Simulation summary

NaSbBr4 (Pnna) / r2SCAN+rVV10 / formation energy: -1.01 eV per atom
LiNiZnGe (F-43m, cubic) / r2SCAN / formation energy: -0.29 eV per atom
GeBr2 (R-3m, rhombohedral) / r2SCAN+D4 / formation energy: -0.55 eV per atom
PmRu2P2 (I4/mmm) / r2SCAN / formation energy: -1.13 eV per atom
K2MgPb (Cmcm, orthorhombic) / r2SCAN+rVV10 / formation energy: -0.22 eV per atom
NaScTi2O6 (P2_1/m, monoclinic) / HSE06 / formation energy: -3.13 eV per atom
MgTi2O2 (R-3m, rhombohedral) / r2SCAN / formation energy: -2.33 eV per atom
NaSbF6 (R-3, rhombohedral) / r2SCAN / formation energy: -2.73 eV per atom [experiment: NaSbF6 (Fm-3m): formation enthalpy -2060 kJ/mol (298 K)]
CsPd5BiS2 (P4/mmm, tetragonal) / r2SCAN / formation energy: -0.52 eV per atom
Pd3Bi (Pmma) / r2SCAN / formation energy: -0.24 eV per atom
Li2CoBeP2 (P-4m2, tetragonal) / r2SCAN / formation energy: -0.57 eV per atom
Y4Ni2Zn3 (P2/m, monoclinic) / r2SCAN / formation energy: -0.38 eV per atom
AgSn5Sb3P (R3m, rhombohedral) / rev-vdW-DF2 / formation energy: 0.02 eV per atom
Zn2GeO4 (I-42m, tetragonal) / r2SCAN / formation energy: -1.70 eV per atom
ScMo2C3 (Immm, orthorhombic) / r2SCAN / formation energy: -0.26 eV per atom
LiTaNF3 (P1, triclinic) / r2SCAN+D4 / formation energy: -2.67 eV per atom
BaBe2P2 (I4/mmm) / r2SCAN+rVV10 / formation energy: -0.88 eV per atom
KBaHg2 (Fm-3m, cubic) / PBE / formation energy: -0.36 eV per atom
LiCaFeAs2 (Cmc21) / r2SCAN / formation energy: -0.79 eV per atom
L10 AgAu (P4/mmm, tetragonal) / r2SCAN / formation energy: -0.08 eV per atom [experiment: Ag0.5Au0.5 (alloy, Fm-3m): formation enthalpy -0.95 kcal/mol (solid solution)]
alpha-MoSi2 (I4/mmm, tetragonal) / r2SCAN+rVV10 / formation energy: -0.50 eV per atom [experiment: formation enthalpy -31.48 kcal/mol (298 K)]
Na3VO2F4 (P1, triclinic), ISPIN = 1 / r2SCAN+rVV10 / formation energy: -2.78 eV per atom
Tl3(BH4)Cl2 (P3m1, trigonal) / vdW-DF-cx / formation energy: -0.43 eV per atom
TlY2O2 (I4/mmm, tetragonal) / r2SCAN / formation energy: -2.67 eV per atom